| compound | system | functional | remark | Y segregation energy relative to the slab centre (negative if favourable) [eV per Y] |
|---|---|---|---|---|
| a free-standing (001) film of 6 cation layers cut from monoclinic (P21/c) Hf0.5Zr0.5O2 | Hf and Zr in alternate planes, 2×1 cell, bare, doped with 1 Y for Hf and 1 interstitial H per 53 Å² cell, dopants in the outermost cation layer at the face with the lower vacuum level before doping | r2SCAN+rVV10 | this method missed its lab check | -1.704 |